Computed values

Within MACE-MPA-0 (machine-learned potential), LiNb2O5 (Cmcm, #63) is found to have a lowest optical phonon at the zone centre (negative if imaginary) of -174.8 cm⁻¹.
Within PBE, Hf3ZrTiN5 (Imm2, #44) (biaxially strained by +1.5% in the (001) plane, cell otherwise fixed) is found to have a density of states within about 0.2 eV of the Fermi level of 0.358 states/eV per atom, an energy relative to the unstrained cell of 9.433 meV/atom and a mean in-plane stress, positive in tension of 8.651 GPa.
InBN2 (P3m1, #156) was studied in PBE0@PBE, where its theoretical band gap equals 2.5 eV.
Mg2Zn2SeTe3 (Fmm2, #42) was studied in PBE, where its theoretical band gap equals 1.5 eV.
Within PBEsol, GaAl4P5 (Cm, #8) ((001) plane strained biaxially by -2%) is found to have a lattice constant a of 12.56 Å, a lattice constant b of 3.787 Å, a lattice constant c of 9.495 Å, a density of 2.772 g/cm³, a mean distance to the nearest neighbour of 2.341 Å and a shortest distance from Al to its first shell of neighbours of 2.342 Å.
In2SbP (P-4m2, #115) was studied in SevenNet-l3i5 (machine-learned potential), where its shear modulus (Hill average) equals 20.24 GPa, its Young's modulus (Hill average) equals 52.69 GPa, its elastic constant C11 equals 72.16 GPa, its elastic constant C12 equals 24.29 GPa, its elastic constant C13 equals 34.39 GPa and its elastic constant C33 equals 69.13 GPa.
PdHgPb4 (I422, #97) (uniaxial strain ∥ [001]: -1%) was studied in PBE, where its volume equals 27 Å³/atom.
Within WC, AlInN2 (R-3m) is found to have a theoretical smallest direct gap of 1.438 eV. In the lab, Al0.5In0.5N (alloy, wurtzite, P63mc) shows an optical gap of 2.56 eV (film, sputtered on sapphire, degenerate n-type 10^20-10^21 cm-3, Burstein-Moss shifted).